Simulation summary

Calculations on the Ni_Cu–F_Cu defect pair in copper (No. 225) (supercell with 108 lattice sites) with PBEsol on rescaled r2SCAN geometries (remark: the same calculation in r2SCAN missed its lab check on indium's pairs in Cu and Ag) yield a binding energy (most stable structure identified, positive for attraction and negative for repulsion) of -0.003 eV.

Calculations on the aqueous oxidation of the Si-H bond in SiF3-H by H2O2 with HF (stepwise oxidation by 1 molar preassociated etchant with 3 added explicit waters) with LC-ωPBE-D3(BJ)/SMD//B3LYP-D4 (remark: this method missed its lab check) yield a free energy of the pre-reaction complex with respect to the isolated reactants at 25 °C of 27.5 kJ mol⁻¹, a first transition-state free energy with respect to infinitely separated reactants (silicon–oxygen bond formation and hydrogen transfer, 25 °C) of 36.6 kJ mol⁻¹, a G(adduct intermediate) − G(separated reactants) at 25 °C of 24.2 kJ mol⁻¹, a ΔG‡ of TS2 measured from the separated reactants at 25 °C (H–O formation with Si–H and O–O scission) of 96.5 kJ mol⁻¹ and a ΔG(separated reactants → product complex) at 25 °C of -480.2 kJ mol⁻¹.

With r2SCAN+rVV10, we obtain for the band of the O-H stretch of OH bonded to two Hf (one mode per cell) at the reacting site before the step O-H* + O-MoO2Cl* → (O)2MoO2* + HCl (earlier: MoO2Cl2 binds at O-H and loses Cl as HCl) on hydroxylated monoclinic HfO2(001), with 7.6 bridging OH per nm² (1.1 nm² cell) (remark: not checked against measurements) an IR band intensity per simulation cell (electric field along the surface normal) of 30 km/mol.

Calculations on a gain peak (mostly the C-H stretch of CH bonded to two C and Ru) in the infrared difference spectrum (after less before, reacting groups only, field normal to the surface, 20 cm-1 line width) of the step O-H* + Ru(EtCp)2 → O-Ru(EtCp)* + EtCpH on hydroxylated α-Al2O3(0001) with a bridging OH density of 15.3 nm⁻² (A_cell = 1.4 nm²) with r2SCAN+rVV10 (remark: such values missed their lab check in r2SCAN+rVV10; the product may have lower forms) yield a wave number (harmonic) of 3205 cm-1.

Calculations on polar orthorhombic (Pca21) Hf0.25Zr0.75O2 with Si on 6.25% of the cation sites (stress-free, one quasi-random Zr23Hf7Si2O64 cell, uniform polarization reversal through the tetragonal structure) with DFT-r2SCAN (remark: the same calculation in r2SCAN+rVV10 missed its lab check; a more distorted form of the stress-free polar phase is lower; real films switch at far lower fields) yield an intrinsic coercive field from the maximum slope of the switching path, forward of 10.7 MV/cm and an intrinsic Ec from the steepest slope of the path (backward) of 9.3 MV/cm.

Calculations on the gas-phase ion-pair formation e⁻ + Te(NH2)(NEt2) → Te(NEt2)⁺ + NH2⁻ + e⁻ with CCSD(T)//ωB97X-D3(BJ) (remark: not checked against measurements; a ground state's spin is unsure) yield a 0 K thermochemical limit for the reaction of 8.68 eV.

With DFT-HSE06, we obtain for Ir incorporated on the Ti sublattice (Ir_Ti) in rutile titanium dioxide (No. 136) (spin magnetic moments of 2 and 1 μB in charge states +1 and 0, respectively) (remark: depends on the cell's size; such values missed their lab check) a PL band width W(0 K) for electron capture by the +1 state of 0.43 eV.

Calculations on gaseous Co(CO)(NO)(PMe3) (name: carbonyl(nitrosyl)(trimethylphosphine)cobalt) with G0W0@ωB97X-D3(BJ)//ωB97X-D3(BJ) (remark: not checked against measurements; spin-contaminated) yield a vertical ionization energy from occupied level 25 (counted from the HOMO, degenerate levels as one) of 15.5 eV, a vertical ionization energy from occupied level 26 (counted from the HOMO, degenerate levels as one) of 15.5 eV, a vertical ionization energy from occupied level 27 (counted from the HOMO, degenerate levels as one) of 15.8 eV, a vertical ionization energy from occupied level 28 (counted from the HOMO, degenerate levels as one) of 15.8 eV, a vertical ionization energy from occupied level 29 (counted from the HOMO, degenerate levels as one) of 16.1 eV and a vertical ionization energy from occupied level 30 (counted from the HOMO, degenerate levels as one) of 18.4 eV.

With ωB97X-D3(BJ), we obtain for the product adduct in the gas-phase ligand-exchange reaction of Ti(CH3)3I with Al(CH3)3 to give Ti(CH3)4 and Al(CH3)2I (singlet spin state) an entropy relative to the separated reactants at 298 K and 1 bar of -204.7 J/(mol K), an internuclear distance R(Ti–Al) of the additional bond between the two reactant fragments of 2.77 Å, a Mayer bond order of the additional Ti–Al bond between the two reactants of 0.19, an internuclear distance R(Ti–C) of the additional bond between the two reactant fragments of 2.82 Å, a Mayer bond order of the additional Ti–C bond between the two reactants of 0.18 and a Hirshfeld fragment charge (first reactant) of 0.00 e.

Calculations on the reaction Si2H6* + F* → SiH3SiH2* + HF* on Mo(321) precovered with 10.8 F per nm² (1.11 nm² cell) with harmonic transition-state theory on RPBE//rev-vdW-DF2 (remark: an adsorbate has partly split; an adsorbed state may be short-lived; it may split as it lands; the barrier may be far too high, as the path may not begin at the reactant's lowest pose) yield a log10 of the forward reaction rate per site in s⁻¹ at unit coverages and 200 °C of -1.7, a log10 of the forward reaction rate per site in s⁻¹ at unit coverages and 300 °C of 1.4 and a log10 of the forward reaction rate per site in s⁻¹ at unit coverages and 400 °C of 3.5.

With DFT-r2SCAN, we obtain for an O atom (bonded to 1 Ga and 2 Zn; 2.86 Å from the defect) at an O vacancy with one H 4.0 Å away (charge -1; as H on metal; the missing O was bonded to 1 In, 1 Ga and 1 Zn; the metals nearest to the vacant site are Ga at 1.4 Å, In at 1.7 Å, Zn at 2.2 Å, Zn at 3.3 Å and In at 3.5 Å) in InGaZnO4 in the amorphous phase (remark: such values missed their lab check; a learned potential made the glass; metals trap two of the electrons, and in HSE06 such forms are almost never as stable as charge +1) an oxygen-17 quadrupolar coupling C_Q of 5.69 MHz and an EFG asymmetry parameter η of 0.67.

Calculations on the removal of one surface atom as H2O(g) on bare ZrO2(001) (monoclinic, rearranged, 5.6 HBr adsorbed per nm²) (A = 1.07 nm² per surface cell) with RPBE//r2SCAN+rVV10 (remark: not checked against measurements; a rebuilt layer, which a real surface needn't reach; an upper bound) yield an energy cost of removal at the easiest site found, with any ligands abstracted from the surface of 0.52 eV.

With LAK on r2SCAN geometries, we obtain for a Zn atom (neighbours O at 1.90, 1.98 and 2.00 Å; nearest metal Zn at 2.80 Å; 1.89 Å from the defect) with the most spin in its sphere at an O vacancy with one H 2.7 Å away (charge 0; as H on metal; the missing O was bonded to 1 In and 3 Zn; the metals nearest to the vacant site are Zn at 1.9 Å, Zn at 2.0 Å, In at 2.2 Å, Zn at 2.2 Å and Zn at 3.1 Å) in amorphous In-Ga-Zn oxide (In:Ga:Zn = 5:1:6) (remark: not checked against measurements; a learned potential made the glass; it may ionize in a larger cell; the isotropic part lacks core polarization; this form is never the stable one in HSE06) an isotropic value of the ⁶⁷Zn hyperfine A tensor of 264 MHz, a ⁶⁷Zn hyperfine coupling Axx (smallest-magnitude principal value) of 253 MHz, a principal ⁶⁷Zn HFCC (middle in magnitude) of 255 MHz and a principal ⁶⁷Zn HFCC (largest in magnitude) of 283 MHz.

Calculations on the surface reaction NiCl2(ads) + BH2(ads) → NiCl(ads) + BH2Cl(ads) on Ni(111) with rev-vdW-DF2 (remark: this method missed its lab check; only an estimate, as no saddle converged) yield an ETS − EIS, with the reactants adsorbed separately as the initial state of 0.50 eV.

With DFT-PBEsol, we obtain for an isolated Sn adatom on H-terminated Si(100)-(2×1) (one H per dimer atom) (adsorbed without reacting with the surface) (remark: the same calculation in r2SCAN+rVV10 missed its lab check; the intact adatom is only metastable; the program warned about an electronic state) a −E_ads, relative to the free atom (positive for stable adsorption) of 1.61 eV.

Calculations on the gas-phase abstraction Zn(C2H5)2 + NH2 → Zn(C2H4)(C2H5) + NH3 with ωB97X-D3(BJ) yield a Zn Hirshfeld charge (first product) of 0.46 e, an interatomic distance R(N-H) of the newly created bond in the second product of 1.01 Å, a Mayer's bond order for the new nitrogen-hydrogen bond in the second-listed product of 1.00 and a Hirshfeld atomic charge of N in the second reaction product of -0.33 e.